CdZnNb$_2$S$_7$ (C2, no. 5) (-1.5% biaxial strain parallel to (001)) was studied in optB88-vdW, where its theoretical smallest direct gap equals 0.700 eV.

ordered Ta$_{0.5}$Nb$_{0.5}$BiO$_5$ (Pm, no. 6) (keeping the TaNbV$_2$O$_{10}$ lattice) was studied in DFT-HSE06, where its theoretical smallest direct gap equals 2.413 eV.

Within HSE06@PBE, Sb$_2$Se$_2$Te (R$\bar{3}$m, no. 166) (+1% biaxial strain parallel to (0001)) is found to have a theoretical smallest direct gap of 0.428 eV.

Within GW (G0W0@PBE), cubic CaZrO3 (Pm-3m) (at 3 GPa) is found to have a theoretical smallest direct gap of 5.414 eV.

Within PBE+D3(BJ), ordered AlSe$_{0.5}$S$_{0.5}$ (P$\bar{3}$m1, no. 164) is found to have a theoretical smallest direct gap of 2.360 eV.

Within HSE06@PBE, ordered In$_{0.5}$Ga$_{0.5}$P (Cm, no. 8) (external pressure of 1.5 GPa) is found to have a theoretical smallest direct gap of 2.013 eV. Experiment gives In0.5Ga0.5P (alloy, F-43m) at ambient pressure a band gap of 1.85 eV (direct).

Within PBE+D3(BJ), ordered SnS$_{0.75}$Se$_{1.25}$ (Cm, no. 8) (-1% biaxial strain parallel to (100)) is found to have a theoretical smallest direct gap of 0.689 eV.

In$_2$AlAs$_3$ (P3m1, no. 156) was studied in DFT-HSE06, where its theoretical smallest direct gap equals 0.869 eV.